According to LDA, Hf3S3Se2Te in P3m1 (remark: doubtful: it includes the strain energy of another functional's geometry) has a formation energy of -1.40 eV per atom. According to rVV10, In₆P₄SbAs in Cm (remark: doubtful: it includes the strain energy of another functional's geometry) has a formation energy of -0.14 eV per atom. At the r2SCAN level, ordered In₀.₈Al₀.₂Sb in I4̄m2 shows a formation energy of -0.23 eV per atom. According to r2SCAN, LiBiTi2O6 in P4mm has a formation energy of -2.65 eV per atom. According to LDA, CaAl₂Ga₄ in I4/mmm (remark: doubtful: it includes the strain energy of another functional's geometry) has a formation energy of -0.20 eV per atom. According to PBEsol, CsCdP in P4/nmm has a formation energy of -0.36 eV per atom. At the HSE06 level, La₂OTe₂ in Ibam shows a formation energy of -2.48 eV per atom. Measurements on NbGe2 (P6222) find a formation enthalpy of -20.8 kcal/mol (298 K). According to r2SCAN, niobium digermanide in I4/mmm has a formation energy of -0.25 eV per atom. At the SG4 level, Pd3SeS5 in P3m1 (remark: doubtful: it includes the strain energy of another functional's geometry) shows a formation energy of -0.23 eV per atom. At the HSE06 level, Cd2HgZnTe2SeS in Pmm2 shows a formation energy of -0.57 eV per atom. At the LDA level, Fe₂InGe in Fm3̄m (remark: not the ground state; doubtful) shows a formation energy of 0.12 eV per atom. At the SevenNet-0 (machine-learned potential) level, HfZr2TiN4 in Pmmm shows a formation energy of -1.72 eV per atom. According to WC, YPtAl in P6̄2m has a formation energy of -1.14 eV per atom. According to PBEsol, NaPtO₆I in P312 has a formation energy of -0.79 eV per atom. According to HSE06, Mo6Ge2P in P-62m (remark: doubtful: it includes the strain energy of another functional's geometry) has a formation energy of -0.18 eV per atom. At the PBEsol level, Sr₂ZrPdO₆ in Fm3̄m shows a formation energy of -2.46 eV per atom. At the PET-OMat-S (machine-learned potential) level, HgMnSeTe in P3m1 (remark: not the ground state) shows a formation energy of -0.21 eV per atom. According to HSE06, ordered Hf₀.₅Ti₀.₅W₃ in Cmmm has a formation energy of 0.10 eV per atom. According to PET-OMAD-S (machine-learned potential), ScPd₂Ga in P4/mmm has a formation energy of -0.79 eV per atom. At the TPSS level, SrNiSi in P4/nmm shows a formation energy of -0.48 eV per atom. At the LDA level, PdCuIn4 in I422 (remark: doubtful: it includes the strain energy of another functional's geometry) shows a formation energy of -0.22 eV per atom. At the HSE06 level, TiNbTaN₃ in Cm (remark: doubtful: it includes the strain energy of another functional's geometry) shows a formation energy of -1.33 eV per atom. At the PET-OMat-S (machine-learned potential) level, Cu₃PtNi₂ in P3m1 shows a formation energy of 0.00 eV per atom. At the rSCAN level, La₂CaTiO₆ in R3̄ (remark: doubtful: it includes the strain energy of another functional's geometry) shows a formation energy of -3.61 eV per atom. According to r2SCAN, Cs₄AuCl₃ in Pm3̄m has a formation energy of -1.76 eV per atom. At the PBEsol level, In₄Al₃As₂Sb₅ in R3m shows a formation energy of -0.11 eV per atom. At the mBEEF level, NbMo₃C₂N₂ in P3̄m1 (remark: doubtful: it includes the strain energy of another functional's geometry) shows a formation energy of -0.31 eV per atom. At the LDA level, Ti₂TaCu₃ in Pmmm shows a formation energy of -0.01 eV per atom. At the LDA level, Zr₂AgAl in P4/mmm shows a formation energy of -0.34 eV per atom. At the r2SCAN level, ordered AlAs₀.₅P₀.₅ in R3m shows a formation energy of -0.68 eV per atom. At the LDA level, TiMo₂TaSi₄ in Pmm2 (remark: doubtful: it includes the strain energy of another functional's geometry) shows a formation energy of -0.38 eV per atom. At the PBEsol+D3(BJ) level, KSbO2 in C2/c (remark: doubtful: it includes the strain energy of another functional's geometry) shows a formation energy of -1.65 eV per atom.